Computed values

- PbMnCdF<sub>6</sub> (space group P312), using the PbMnZnF<sub>6</sub> cell parameters: PBEsol+DMFT calculated band gap 4.6 eV
- Zr2N2O (space group I4/mmm): GW (G₀W₀@HSE06) calculated band gap 3.0 eV